DFT results

At the rev-vdW-DF2 level, CH3C(CH)C(CH2)CH3 adsorbed on Ru/Si-terminated CsCl-type RuSi(110) shows a smallest bond length between C of the adsorbate and Si of the surface of 1.89 Å, a smallest bond length between C of the adsorbate and Ru of the surface of 2.25 Å and a longest C-C bond length in the adsorbate of 1.52 Å.
According to rev-vdW-DF2, CH$_{2}$NCH(ads) on the mixed Mo–Si termination of tetragonal MoSi$_{2}$(110) has a smallest bond length between C of the adsorbate and Si of the surface of 1.86 Å, a smallest bond length between C of the adsorbate and Mo of the surface of 2.25 Å, a smallest bond length between N of the adsorbate and Si of the surface of 1.79 Å, a smallest bond length between N of the adsorbate and Mo of the surface of 2.33 Å, a longest C–H bond in the adsorbed species of 1.10 Å and a longest C–N bond in the adsorbed species of 1.48 Å.